Simulation summary

Q: What does r2SCAN+rVV10 give for butanal adsorbed on hydroxylated α-Al2O3(0001), with 15.3 bridging OH per nm² (0.73 intact molecules per nm²) (remark: not checked against measurements)?
A: The electronic adsorption energy ΔE_ads, exothermic negative is -0.72 eV.

Q: What does ωB97M-V//r2SCAN+rVV10 give for SiCl4 on Si(100)-(2×1) with each dimer atom capped by a single F (0.85 intact molecules per nm²) (remark: not checked against measurements)?
A: The electronic adsorption energy ΔE_ads, exothermic negative is -0.37 eV.

Q: What does RPA+rSE@PBEsol//r2SCAN+rVV10 give for NH3 on the clean C(100) (2×1) surface, dimers symmetric (0.99 intact molecules per nm²) (remark: this method missed its lab check; probably bound too strongly, as single excitations are large)?
A: The electronic adsorption energy ΔE_ads, exothermic negative is -0.90 eV.

Q: What does ωB97M-V//r2SCAN+rVV10 give for SiH2(NEt2)2 adsorbed on amorphous Si3N4 with 4.3 NH2 and 4.3 NH per nm² (0.43 intact molecules per nm²) (remark: not checked against measurements; one small patch, and a learned potential made the glass; the surface is metastable, as it has a lower form)?
A: The electronic adsorption energy ΔE_ads, exothermic negative is -1.01 eV.